formula, system, theory, remark, ¹¹⁵In quadrupolar coupling constant C_Q [MHz]
low-density amorphous structure of InGaZnO4 at 5.53 grams per cubic centimetre, "In atom (bonded to 5 O at 2.05 to 2.22 Å) (the higher in coupling of 2 such), sample 1, generated by quenching, no defect introduced", r2SCAN with semicore states, "such values missed their lab check, which had only other elements; a learned potential made the glass", 161